With r2SCAN+rVV10, we obtain for a substitutional C impurity at the S site (2-fold site) in stibnite antimony sulfide (Pnma) (1 out of 24) a lattice constant a of 11.47 Å, a cell length b of 3.804 Å, a lattice constant c of 11.22 Å, an average distance from the impurity site to the 2 nearest atoms of 2.173 Å and a change in average atomic volume of -0.877 %.

Calculations on CaCu8As4 (I4/m) with r2SCAN yield a lattice constant a of 10.27 Å, a lattice constant c of 3.832 Å, a D_calc of 6.970 g/cm³, a mean distance to the closest neighbouring atom of 2.509 Å and a separation of the closest pair of atoms of 2.448 Å.

Calculations on ScZrZn2 (Fm-3m) with r2SCAN yield a lattice constant a of 6.648 Å, a D_calc of 6.034 g/cm³, a mean distance to the closest neighbouring atom of 2.879 Å and a separation of the closest pair of atoms of 2.879 Å.

Calculations on YCoGe2 (Cmcm) with PBEsol yield a lattice constant a of 4.092 Å, a cell length b of 16.39 Å, a lattice constant c of 4.096 Å, a D_calc of 7.089 g/cm³, a mean distance to the closest neighbouring atom of 2.466 Å and a separation of the closest pair of atoms of 2.228 Å.

Calculations on a substitutional Re impurity at the Ti site in rutile titanium dioxide (1 out of 16) with r2SCAN yield a lattice constant a of 4.604 Å, a lattice constant c of 2.961 Å, an average distance from the impurity site to the 6 nearest atoms of 1.989 Å and a change in average atomic volume of 0.540 %.

Calculations on Ga substituting for Si (6-fold site) in HfGe2Si3N8 (C2/m) (1 in 6) with r2SCAN yield a lattice constant a of 10.04 Å, a cell length b of 5.829 Å, a lattice constant c of 5.768 Å, an average distance from the impurity site to the 6 nearest atoms of 2.071 Å and a change in average atomic volume of 1.670 %.

Calculations on Ga7AlP8 (Cm) with r2SCAN yield a lattice constant a of 12.97 Å, a cell length b of 3.845 Å and a lattice constant c of 13.32 Å.

With r2SCAN, we obtain for Pb substituting for Ga in AgZn2GaSe4 (I-42m) (1 in 4) a lattice constant a of 5.837 Å, a lattice constant c of 11.50 Å, an average distance from the impurity site to the 4 nearest atoms of 2.772 Å and a change in average atomic volume of 2.994 %.

With PBEsol, we obtain for a substitutional Au impurity at the Ge site (next to 3 Se and 3 Te) in Sn2Ge2SeTe3 (R3m) (1 out of 8) a lattice constant a of 4.220 Å, a lattice constant c of 42.09 Å, an average distance from the impurity site to the 6 nearest atoms of 2.911 Å and a change in average atomic volume of -1.711 %.

With r2SCAN, we obtain for Mg2ScNi9 (R-3m) a lattice constant a of 4.737 Å and a lattice constant c of 23.38 Å.

With r2SCAN, we obtain for Zr2InN (P2_1/m) a lattice constant a of 3.260 Å, a cell length b of 4.643 Å and a lattice constant c of 9.253 Å.

With r2SCAN, we obtain for a substitutional Cd impurity at the As site in niobium arsenide (I4_1md) (1 out of 18) a lattice constant a of 3.474 Å, a lattice constant c of 11.78 Å, an average distance from the impurity site to the 6 nearest atoms of 2.757 Å and a change in average atomic volume of 1.053 %.

Calculations on NaAlPH (Cmc21) with r2SCAN yield a lattice constant a of 3.853 Å, a cell length b of 6.671 Å, a lattice constant c of 10.72 Å, a D_calc of 1.976 g/cm³, a mean distance to the closest neighbouring atom of 2.017 Å and a nearest-neighbor distance averaged over Al atoms of 1.662 Å.

Calculations on a substitutional Cd impurity at the Al site (next to 3 Sb and 1 Se) in Al5Sb3Se3 (Pmm2) (1 out of 20) with r2SCAN yield a lattice constant a of 4.112 Å, a cell length b of 12.50 Å, a lattice constant c of 6.104 Å, an average distance from the impurity site to the 4 nearest atoms of 2.734 Å and a change in average atomic volume of 0.366 %.

Calculations on Ta3NbC (C2/m) with r2SCAN yield a lattice constant a of 19.51 Å, a cell length b of 3.197 Å, a lattice constant c of 5.124 Å, a D_calc of 13.77 g/cm³, a mean distance to the closest neighbouring atom of 2.366 Å and an angle between the a and c axes of the conventional cell of 102.2 degrees.

With r2SCAN, we obtain for Al2SiSe (I-42d) a lattice constant a of 5.706 Å and a lattice constant c of 11.52 Å.

Calculations on a substitutional O impurity at the N site (site 1 of 3) in Ta2Nb4CN5 (P-6m2) (1 out of 20) with r2SCAN yield a lattice constant a of 2.963 Å, a lattice constant c of 17.27 Å, an average distance from the impurity site to the 6 nearest atoms of 2.269 Å and a change in average atomic volume of 0.086 %.

Calculations on a substitutional Te impurity at the S site in a sheet of titanium disulfide (1 out of 24) with r2SCAN yield a lattice constant a of 3.439 Å, a vertical distance between the top and bottom atoms of 3.271 Å, an average distance from the impurity site to the 3 nearest atoms of 2.794 Å and a ΔA_atom/A_atom of 0.808 %.

With r2SCAN, we obtain for Ag2ClBr (I-42d) a lattice constant a of 6.076 Å, a lattice constant c of 12.36 Å, a D_calc of 4.821 g/cm³, a mean distance to the closest neighbouring atom of 2.620 Å and a separation of the closest pair of atoms of 2.593 Å.

Calculations on Ga substituting for Al in CuAlSSe (I212121) (1 in 8) with r2SCAN yield a lattice constant a of 5.437 Å, a cell length b of 5.451 Å, a lattice constant c of 10.77 Å, an average distance from the impurity site to the 4 nearest atoms of 2.358 Å and a change in average atomic volume of 0.156 %.

Calculations on Ca2Pd3AgAs4 (P-4m2) with r2SCAN yield a lattice constant a of 4.322 Å and a lattice constant c of 10.48 Å.

Calculations on Sc substituting for Hf in MgHfFe4 (F-43m) (1 in 4) with r2SCAN yield a lattice constant a of 7.000 Å, an average distance from the impurity site to the 16 nearest atoms of 2.945 Å and a change in average atomic volume of 0.842 %.

With r2SCAN, we obtain for Be substituting for Ga in Cr2GaC MAX phase (P63/mmc) (1 in 8) a lattice constant a of 2.833 Å, a lattice constant c of 12.36 Å and a change in average atomic volume of -1.268 %.

Calculations on Cu7Ge (Fm-3m) with r2SCAN yield a lattice constant a of 7.243 Å.